DFT results

* monoclinic La4NiS3(111) (P2/c, No. 13), spin-unpolarized: DFT-r2SCAN E_vac − E_F 2.5 eV